Calculations on the bond-breaking step MoO₂F₂* → MoOF₂* + O* on hydrogen-precovered molybdenum (110), 10.7 H nm⁻² (periodic surface cell of 1.12 square nanometres) with harmonic transition-state theory on RPBE//rev-vdW-DF2 (remark: only an estimate, as no saddle converged; may be too fast, as any rise to the separated fragments isn't counted) yield a log10 of the forward rate constant in s⁻¹ (200 °C) of 10.1, a log10 of the forward rate constant in s⁻¹ (300 °C) of 10.7, a log10 of the forward rate constant in s⁻¹ (400 °C) of 11.0 and a log10 of the reaction probability per collision from the gas (300 °C, if the layer doesn't block it) of 0.0.
Calculations on the reaction Ru(cyclo[CH2CHCHCHCHCH])(PhEt)* → Ru(PhEt)* + cyclo[CH2CHCHCHCHCH]* on Ru(10-15) (PhEt: ethylbenzene) with harmonic transition-state theory on r2SCAN+rVV10//rev-vdW-DF2 (remark: the same calculation in rev-vdW-DF2 missed its lab check on barriers; the barrier may be far too high, as the path may not begin at the reactant's lowest pose; no saddle, as the path falls straight to the products) yield a log10 of the forward rate constant in s⁻¹ (200 °C) of 5.8, a log10 of the forward rate constant in s⁻¹ (300 °C) of 7.1, a log10 of the forward rate constant in s⁻¹ (400 °C) of 8.0 and a log10 of the backward rate constant in s⁻¹ (300 °C, per site at unit coverages) of -1.0.